DFT results

V$_4$N in P3$_1$21, (01$\bar{1}$2) slab by r2SCAN => surface formation energy 2.5 J m-2
P4$_2$/mnm MgF$_2$(110)/P6$_3$/mmc MoTe$_2$(0001) stack, lattice match 2 by r2SCAN+rVV10 with HSE06 band edges => VBM of the film relative to the substrate -6.35 eV, CBM of the film relative to the substrate 2.07 eV
Ia$\bar{3}$ Mg$_3$P$_2$(110) deposited on F$\bar{4}$3m SiC(110) by r2SCAN+rVV10 => work of separation (WoS) 2.19 J m-2, minimum distance across the interface d$_{min}$ 2.11 Å, interface dipole -1.09 eV
ZnSe/Hg$_{0.1875}$Zn$_{0.4375}$Cd$_{0.375}$S interface, strained to GaAs (001) by HSE06 with spin–orbit coupling => CBM of the second layer relative to the first layer -0.713 eV, VBM of the first layer relative to the second layer 0.489 eV, computed energy gap of the first layer 2.32 eV, computed energy gap of the second layer 2.09 eV
Pm-3m ScAl3(110) on P63/mmc LiO(10-10) by r2SCAN+rVV10 => minimum distance across the interface d$_{min}$ 1.79 Å, interface dipole 2.43 eV
Na$_2$FeAlO$_4$ in P4$_1$ by r2SCAN+U => E$_f$ -2.3 eV per atom
Nd2PtSi3 in Fmmm by PBEsol => incompressibility 113 GPa
Al$_2$Si$_8$C$_9$O in Pmc2$_1$ by r2SCAN+rVV10 => mass density 3.20 g/cm³, energy relative to the most stable decomposition products 32 meV/atom, atomisation energy per atom 6.45 eV per atom
Fm$\bar{3}$m BaO(100)/I4/mcm SrS$_2$(112) stack, lattice match 3 by r2SCAN+rVV10 with HSE06 band edges => VBM of the film relative to the substrate -1.59 eV, CBM of the film relative to the substrate -0.735 eV
ScAlO3 in P63/mmc by r2SCAN => ε$_∞$ (r2SCAN) 3.76
P42/mnm RuO2(100) on Fm-3m CdO(100) by r2SCAN+rVV10 => minimum distance across the interface d$_{min}$ 1.93 Å, interface dipole 1.31 eV
InAsP (81.25% P)/InAlP (75% In) interface, strained to InP (001) by HSE06 with spin–orbit coupling => CBM of the second layer relative to the first layer 0.419 eV, VBM of the first layer relative to the second layer 0.174 eV, computed energy gap of the first layer 1.17 eV, computed energy gap of the second layer 1.76 eV
R-3c Al2O3(01-12) on Fm-3m PbTe(110), fit 3 by r2SCAN+rVV10 with HSE06 band edges => VBM of the film relative to the substrate -3.11 eV, CBM of the film relative to the substrate 4.70 eV
V$_3$CAs in Cmcm, compare: mixture by LDA against the same mixture relaxed again => formation energy with respect to competing phases (LDA) -18 meV/atom
CsScHf$_3$Zr$_8$N$_{16}$ in R$\bar{3}$m by r2SCAN => total magnetic moment per atom 0.0 Bohr magnetons per atom
Fm$\bar{3}$m Na$_2$O(111) deposited on R$\bar{3}$m RbHoO$_2$(10$\bar{1}$1), lattice match 3 by r2SCAN+rVV10 => work of separation (WoS) 0.433 J m-2, minimum distance across the interface d$_{min}$ 2.32 Å, interface dipole 1.42 eV
R$\bar{3}$c AlF$_3$(11$\bar{2}$0) deposited on P$\bar{3}$m1 Ba$_3$MgNb$_2$O$_9$(11$\bar{2}$0) by r2SCAN+rVV10 => work of separation (WoS) 1.65 J m-2, minimum distance across the interface d$_{min}$ 1.80 Å, interface dipole 3.17 eV
Ti$_3$P in P4$_2$/n by r2SCAN => largest site-resolved magnetic moment 0.34 μB, saturation magnetic polarisation J$_s$ 0.00 T, magnitude of the spin polarization at the Fermi level 0.00 %, ferromagnetic stabilization energy relative to the lowest competing magnetic order -5 meV per magnetic atom
Fm-3m Au(111) on Pna21 MgSiN2(010) by r2SCAN+rVV10 (remark: this method failed a lab check: work of separation) => work of separation (WoS) 1.28 J m-2
InGaAs$_2$(001) with a PdSi overlayer by r2SCAN with HSE06 band edges (remark: this method failed a lab check: a barrier's change between two contacts on one III–V crystal; this method failed a lab check: a barrier's change between two nitrides or other such compounds on Si or Ge) => electron injection barrier 0.0178 eV, hole injection barrier 0.501 eV
Pm$\bar{3}$m HoHg(111) deposited on P6$_3$/mmc BN(0001) by r2SCAN+rVV10 (remark: this method failed a lab check: work of separation) => work of separation (WoS) 0.438 J m-2
In$_{0.3125}$Ga$_{0.6875}$As$_{0.5625}$Sb$_{0.4375}$/InAlAs (25% In) interface, strained to In$_{0.73}$Al$_{0.27}$As (001) by HSE06 with spin–orbit coupling => CBM of the second layer relative to the first layer 0.575 eV, VBM of the first layer relative to the second layer 0.624 eV, computed energy gap of the first layer 0.425 eV, computed energy gap of the second layer 1.62 eV
In(101) bonded to V-ended V$_2$AlC(0001) by r2SCAN+rVV10 => interfacial cleavage energy 3.14 J m-2, work of adhesion (lesser of the work of separation and twice the metal surface energy) 1.03 J m-2, angle of contact 0 degrees, vertical distance across the interface 2.33 Å
Fm$\bar{3}$m CaTe(100)/Fm$\bar{3}$m PbTe(100) stack, lattice match 2 by r2SCAN+rVV10 with HSE06 band edges => VBM of the film relative to the substrate -0.184 eV, CBM of the film relative to the substrate 1.46 eV
I4$_1$/amd Sn(110)/Fm$\bar{3}$m SrO(100) by r2SCAN+rVV10 with HSE06 band edges (remark: this method failed a lab check: a barrier's change between two metals on one substrate) => electron injection barrier 2.53 eV, hole injection barrier 2.25 eV
HoCoNi$_2$Be$_2$ in Cmmm, (041) slab by r2SCAN => surface formation energy 2.3 J m-2
P6/mmm NbAu$_2$(10$\bar{1}$0) deposited on Pnma SnSe(100) by r2SCAN+rVV10 (remark: this method failed a lab check: work of separation) => work of separation (WoS) 2.24 J m-2
P6$_3$/mmc Ho(0001) deposited on Fdd2 Sr$_3$As$_4$(010) by r2SCAN+rVV10 => minimum distance across the interface d$_{min}$ 2.72 Å, interface dipole 0.176 eV
P$\bar{6}$m2 WN(10$\bar{1}$0)/Fm$\bar{3}$m BaS(100) by r2SCAN+rVV10 with HSE06 band edges (remark: this method failed a lab check: a barrier's change between two metals on one substrate) => electron injection barrier 1.30 eV, hole injection barrier 1.76 eV
InGaAs (43.75% In)/In$_{0.5}$Al$_{0.25}$Ga$_{0.25}$As interface, strained to In$_{0.5}$Al$_{0.5}$As (001) by HSE06 with spin–orbit coupling => CBM of the second layer relative to the first layer 0.234 eV, VBM of the first layer relative to the second layer 0.148 eV, computed energy gap of the first layer 0.645 eV, computed energy gap of the second layer 1.03 eV
R$\bar{3}$ Mo$_3$Te$_4$(10$\bar{1}$1) deposited on R$\bar{3}$c Al$_2$O$_3$(01$\bar{1}$2) by r2SCAN+rVV10 (remark: this method failed a lab check: work of separation) => work of separation (WoS) 0.646 J m-2
P$\bar{3}$m1 Sc$_2$C(01$\bar{1}$1) deposited on P6$_3$mc AlN(10$\bar{1}$0) by r2SCAN+rVV10 (remark: this method failed a lab check: work of separation) => work of separation (WoS) 2.33 J m-2